Calculated properties

α-phase Al2O3(0001) surface after hydroxylation, with an areal density of bridging OH of 15.3 nm⁻², reaction O-H* + (O)2MoCl3* → (O)3MoCl2* + HCl (later ligand exchange; following O-H* + MoCl5 → O-MoCl4* + HCl and then O-H* + O-MoCl4* → (O)2MoCl3* + HCl; the grafted Mo is bonded to two O and one OH of the surface), 1.37 nm² supercell by r2SCAN+rVV10 -> TS distance between the H and Cl atoms that become bonded 1.72 angstrom, TS bond length of the O–H bond that is cleaved 1.10 angstrom, TS bond length of the Mo–Cl bond that is cleaved 3.38 angstrom, lower bound on ν‡ (imaginary mode, absolute value) 45 cm⁻¹